Hf6PtIn2 in P-62m, neutral Pt-on-In antisite, 27-atom cell
functional: HSE06 hybrid DFT
average DOS within approximately ±0.4 eV of the Fermi level: 0.618 states/eV per atom

ZrNi2Si2 in I4/mmm
functional: MS1
average DOS within approximately ±0.4 eV of the Fermi level: 0.592 states/eV per atom

Zr3Au3Cu2 in P-62m, Hf dopant on a Zr site, 1 in 9
functional: DFT-LDA
average DOS within approximately ±0.4 eV of the Fermi level: 0.909 states/eV per atom

Ti5In2 in C2/m, Ga dopant on an In site, 1 in 8
functional: r2SCAN meta-GGA
average DOS within approximately ±0.4 eV of the Fermi level: 1.011 states/eV per atom

SrCaCu2P2 in P-3m1, neutral Ca-on-Cu antisite, 24-atom cell
functional: HSE06 hybrid DFT
average DOS within approximately ±0.4 eV of the Fermi level: 0.273 states/eV per atom

La2Ni4AlP3 in P-4m2, neutral P vacancy (4-fold site), 30-atom cell
functional: DFT (PBEsol)
average DOS within approximately ±0.4 eV of the Fermi level: 0.684 states/eV per atom

NbPt2 in Immm, Sb dopant on a Nb site, 1 in 9
functional: DFT (PBEsol)
average DOS within approximately ±0.4 eV of the Fermi level: 0.574 states/eV per atom

CaLaBi6 in P4/mmm
functional: TM
average DOS within approximately ±0.4 eV of the Fermi level: 0.569 states/eV per atom

Au in C2/m, substitutional Pt dopant (site 2 of 2), 1 in 27
functional: r2SCAN meta-GGA
remark: doubtful
average DOS within approximately ±0.4 eV of the Fermi level: 0.240 states/eV per atom

ZrTi3C3N in R3m, neutral Ti vacancy (site 3 of 3), 32-atom cell
functional: r2SCAN meta-GGA
average DOS within approximately ±0.4 eV of the Fermi level: 0.192 states/eV per atom

La2PdAs2 in P63/mmc, Ni dopant on a Pd site, 1 in 6
functional: HSE06 hybrid DFT
average DOS within approximately ±0.4 eV of the Fermi level: 0.154 states/eV per atom

Hf2TiGa2 in P4/mbm, Pb dopant on a Ga site, 1 in 12
functional: MS1
average DOS within approximately ±0.4 eV of the Fermi level: 0.668 states/eV per atom
near-E_F spin polarization: -3.76 %
total spin moment m_s of the cell: 12.24 Bohr magnetons
maximum site-projected spin moment: 1.098 Bohr magnetons

PtCuZn3Sn2 in P63/mmc, neutral Sn vacancy, 42-atom cell
functional: r2SCAN+rVV10
average DOS within approximately ±0.4 eV of the Fermi level: 0.250 states/eV per atom

Mg3NbCo8 in P3m1, neutral Nb-on-Co antisite (site 4 of 4), 36-atom cell
functional: r2SCAN meta-GGA
average DOS within approximately ±0.4 eV of the Fermi level: 0.788 states/eV per atom
near-E_F spin polarization: -48.40 %
total spin moment m_s of the cell: 34.18 Bohr magnetons
maximum site-projected spin moment: 1.833 Bohr magnetons

Ti3Pd5 in P4/mmm
functional: DFT (PBEsol)
average DOS within approximately ±0.4 eV of the Fermi level: 0.772 states/eV per atom

TiPd3 in I4/mmm, neutral Pd vacancy (site 1 of 2), 32-atom cell
functional: HSE06 hybrid DFT
average DOS within approximately ±0.4 eV of the Fermi level: 0.370 states/eV per atom

Yb3PbO in Pm-3m, Sc dopant on an Yb site, 4.17% Sc
functional: OFR2
remark: doubtful
average DOS within approximately ±0.4 eV of the Fermi level: 0.132 states/eV per atom

TiW2NbSe8 in P-6m2, In dopant on a W site, 25% In
functional: HSE06 hybrid DFT
average DOS within approximately ±0.4 eV of the Fermi level: 0.283 states/eV per atom

face-centered cubic Ir
functional: r2SCAN meta-GGA
average DOS within approximately ±0.4 eV of the Fermi level: 0.899 states/eV per atom

ScNi4Au in F-43m
functional: DFT-LDA
average DOS within approximately ±0.4 eV of the Fermi level: 1.114 states/eV per atom

Y2Rh3Au in R-3m, neutral Y-on-Rh antisite, 24-atom cell
functional: HSE06 hybrid DFT
average DOS within approximately ±0.4 eV of the Fermi level: 0.584 states/eV per atom

In3Al5P6Sb2 in Cm, neutral P vacancy (site 1 of 6), 48-atom cell
functional: WC
average DOS within approximately ±0.4 eV of the Fermi level: 0.108 states/eV per atom

V2GaC in P63/mmc, Nb dopant on a Ga site, 1 in 8
functional: HSE06 hybrid DFT
average DOS within approximately ±0.4 eV of the Fermi level: 0.380 states/eV per atom

MgTi4N5 in Immm, neutral N interstitial, 50-atom cell
functional: BEEF-vdW
average DOS within approximately ±0.4 eV of the Fermi level: 0.310 states/eV per atom

MoMnGaC in P63mc, neutral Mo-on-Ga antisite, 32-atom cell
functional: r2SCAN meta-GGA
average DOS within approximately ±0.4 eV of the Fermi level: 0.501 states/eV per atom
near-E_F spin polarization: -2.49 %
total spin moment m_s of the cell: 19.06 Bohr magnetons
maximum site-projected spin moment: 2.699 Bohr magnetons

TaFe2Ni9 in P4/mmm, neutral Ni vacancy (site 1 of 4), 48-atom cell
functional: r2SCAN meta-GGA
average DOS within approximately ±0.4 eV of the Fermi level: 0.580 states/eV per atom
near-E_F spin polarization: -48.63 %
total spin moment m_s of the cell: 41.14 Bohr magnetons
maximum site-projected spin moment: 3.306 Bohr magnetons

Mg5AgSn4 in P4/mmm
functional: DFT (PBEsol)
remark: doubtful
average DOS within approximately ±0.4 eV of the Fermi level: 0.443 states/eV per atom

Na16Ba6N in Im-3m, neutral Ba-on-Na antisite (6-fold site), 46-atom cell
functional: DFT (PBEsol)
average DOS within approximately ±0.4 eV of the Fermi level: 0.819 states/eV per atom

Hf2PdGe2 in P4/mbm
functional: DFT (PBEsol)
average DOS within approximately ±0.4 eV of the Fermi level: 0.397 states/eV per atom

D022 NbAl3 in I4/mmm, Ag dopant on an Al site (site 1 of 2), 1 in 27
functional: HSE06 hybrid DFT
average DOS within approximately ±0.4 eV of the Fermi level: 0.220 states/eV per atom

La6CN2O3 in C2/m, F substituting for O (site 1 of 2), 11.1% F
functional: HSE06 hybrid DFT
average DOS within approximately ±0.4 eV of the Fermi level: 0.219 states/eV per atom

Zr3IrRhAuZn3 in P3
functional: HISS
average DOS within approximately ±0.4 eV of the Fermi level: 0.461 states/eV per atom